HISS + transition-state theory with a kT/h prefactor run on O-vacancy defect near the interface of an amorphous HfO₂ film on amorphous InGa₃Zn₂O₈, 6.3 Å into the amorphous InGa3Zn2O8 from interface 1, total charge +1, reaction: H in the O vacancy → the vacancy + H on a nearby anion (remark: one path at one site in one model; the products have a lower arrangement; not checked against measurements) finished: log10(k_reverse [s⁻¹]) at 125 °C, incl. ZPE = -0.9, log10(k_reverse [s⁻¹]) at 400 °C, incl. ZPE = 5.0
r2SCAN+rVV10 run on a-HfO₂ (6.7 OH/nm²), reaction O-H* + Hf(NEtMe)4 → O-Hf(NEtMe)3* + HNEtMe (Hf(NEtMe)4 = tetrakis(ethylmethylamido)hafnium) at a full inhibitor layer of trimethoxy(propyl)silane (bound by Si(nPr)(OMe)3 + H* → SiC5H13O2* + CH4O; 2.5 per nm²), less one molecule per cell,, slab cell with a surface area of 1.19 nm² (remark: not checked against measurements; one patch of a glass that a learned potential made) finished: ΔETS (vs. separated reactants) = 0.31 eV, ETS(inhibited) − ETS(uninhibited), each at its best site = 2.47 eV, reaction energy before product desorption, relative to the separated reactants = -0.76 eV, reaction energy to the fully separated products, referenced to the separated reactants = -0.56 eV
rev-vdW-DF2 run on CH₂C(CH)C(CH₂)O adsorbed on the Ru(101̄1) surface (remark: this method missed its lab check) finished: formation energy referenced to gas-phase CH₄, H₂O and H₂ = 3.71 eV
HSE06-D3(BJ)//r2SCAN+rVV10 run on amorphous Si3N4 with 4.3 NH2 and 4.3 NH per nm², carrying the product of N-H* + Ru(C6H6)(chd) → N-Ru(C6H6)(chd·H)*, reaction Ru(C6H6)(chd·H)* + H2 → RuH(C6H6)* + chd·H2, slab cell with a surface area of 1.16 nm² (remark: not checked against measurements; a lower path may exist; a spin crossing wasn't calculated; its edge-sharing tetrahedra may be unusually reactive; one patch of a glass that a learned potential made; the precursor's own reaction is doubtful; the slab has a lower form) finished: activation energy Ea referenced to the adsorbed state = 0.49 eV, ΔETS (vs. separated reactants) = 0.34 eV
LAK on r2SCAN geometries run on a-InGaZnO₄ model prepared by cooling at 3 K/ps, In atom (bonded to 6 O; 2.94 Å from the defect) at interstitial H (charge -1; as H on metal; nearest metals Zn at 1.5 Å, Ga at 2.5 Å, Ga at 2.7 Å, In at 2.9 Å and Ga at 3.0 Å) (remark: such values missed their lab check, which had only other elements; a learned potential made the glass; usually not the lowest form at this charge; includes a lasting rearrangement of the glass) finished: C_Q (e²qQ/h) of ¹¹⁵In = 218 MHz
HSE06 ΔSCF on r2SCAN+rVV10 geometries run on (101)-oriented α-cristobalite SiO₂ with a single-silanol surface concentration of 4.9 × 10¹⁴ cm⁻², Zn atom (in C2H5Zn; bonded to C, and to O of the surface) of the adsorbed product of the step O-SiMe3* + ZnEt2 → O-ZnEt* + SiMe3Et (earlier: SiMe3(NMe2) binds at O-H and loses NMe2 as HNMe2), adsorption density 0.61 nm⁻² (remark: not checked against measurements; the product may have lower forms) finished: core-level Zn 2p3/2 binding-energy shift (relative to Zn bonded to 2 C in gaseous ZnEt2) = -0.20 eV
ωB97X-D3(BJ) run on gaseous SiMe(OH)3, name: trihydroxy(methyl)silane finished: Hirshfeld charge on Si = 0.52 e, total Hirshfeld charge of the methyl group = -0.08 e, least positive Hirshfeld partial charge on a hydroxide ligand = -0.15 e, maximum Hirshfeld charge among the hydroxo ligands = -0.14 e
r2SCAN+rVV10 run on a free-standing (101) film of 6 cation layers cut from rutile (P42/mnm) GeO2, at +2% biaxial strain, bare (remark: not checked against measurements) finished: xx component of the bulk stress tensor at equal strain (x along the 4.49 Å in-plane cell vector, positive for tension) = 7.24 GPa, bulk stress σyy at the same strain (y in-plane and perpendicular to the 4.49 Å cell edge, tension positive) = 8.74 GPa, abs(σxy) of the bulk at equal strain (x ∥ 4.49 Å cell edge, xy = film plane) = 0.00 GPa, surface stress f along the 4.49 Å cell axis (f > 0 for tension) = 0.01 N/m, transverse surface stress (90° to the 4.49 Å cell axis, tensile > 0) = -6.86 N/m, magnitude of the shear component of the surface stress along the 4.49 Å axis = 0.00 N/m